Calculated properties

compound & space group & system & theory & DFT (RPBE) adsorption energy for S* [eV] \\
\hline
monoclinic Hf7 Pd35 Te12 & C2/m & (010) face & RPBE & -0.54 \\